At the PBEsol+DMFT level, orthorhombic YNbN<sub>2</sub>O [Pmc2<sub>1</sub>] shows a largest local d moment surviving at long times in the paramagnet of 0.025 μ_B and a largest instantaneous d-shell magnetic moment of 1.482 μ_B.
At the B3LYP level, tin incorporated on the beryllium sublattice in zinc-blende beryllium selenide [F-43m] (1/16 substitution) shows a theoretical HOMO-LUMO energy gap ΔE<sub>HL</sub> of 2.079 eV.
According to LDA, platinum incorporated on the cobalt sublattice (site 1 of 3) in monoclinic Sc<sub>6</sub>IrCo<sub>5</sub> [C2/m] (1/15 substitution) has a density of states N(E) averaged over approximately E<sub>F</sub> ± 0.4 eV of 0.544 states/eV per atom.
At the r²SCAN+D3(BJ) level, rhombohedral Ag<sub>2</sub>GaAl<sub>4</sub> [R-3m] shows a theoretical electronic band gap of 0.00 eV.
According to r²SCAN, Pt6Al8Si [R-3] has a bulk modulus B of 173 GPa.
At the WC level, RbK3Na2Li2Te4 [Fmm2] shows a theoretical electronic band gap of 2.11 eV.
According to r²SCAN+SOC, a two-dimensional crystal of Hf<sub>2</sub>TaSe<sub>6</sub> has a workfunction of 4.92 eV.
According to HSE, the (100) surface of Sr2CdO3 [Immm] (10.6 Å film) has a surface energy γ of 1.22 J/m2.